Computed values

formula & symmetry & case & method & result \\
\hline
lithium monoboride & P6₃/mmc, no. 194 & - & r²SCAN & elastic shear modulus 46 GPa; Young's modulus 114 GPa \\
PtGeS & Pca21 & temperature: 300, grain: 20 & r2SCAN+rVV10 & lattice contribution to the c-axis thermal conductivity at 300 K from Boltzmann transport theory at the r2SCAN level 29.07 W/m-K \\
Na₄AuBi & I4₁/amd, no. 141 & - & r²SCAN & enthalpy of formation -0.35 eV/atom \\
MgBeSi₂As₄ & I4̄, no. 82 & - & r²SCAN & bulk modulus 73 GPa \\
Hf₄CN₃ & Cmmm, no. 65 & - & r2SCAN, for the best-conducting or the mean polarisation & lowest plasmon energy for the electric field along the most conductive direction or averaged over directions 2.91 eV \\
Na3LaTa4O12 & Im-3 & - & r²SCAN & electron-phonon resistivity at 300 K 23.4 uOhm cm \\
Li₄Al₂₀O₃₁ & R3, no. 146 & - & TASK & calculated TASK lowest direct band gap minus fundamental band gap 0.03 eV \\
monoclinic tungsten trioxide & P2₁/c, no. 14 & temperature: 300 & Boltzmann equation in r2SCAN+U & κl,avg at T = 300 K from r²SCAN+U 6.96 W/m-K; lowest directional κL at 300 K (r2SCAN+U, phonon BTE) 5.43 W/m-K; lattice thermal conductivity anisotropy κ_max/κ_min at 300 K (r2SCAN+U, BTE) 1.80; mean phonon Γ/ω (r2SCAN+U, 300 K) 1.9 %; off-diagonal share of the phonon thermal conductivity at 300 K in an r2SCAN+U BTE calculation 11.28 % \\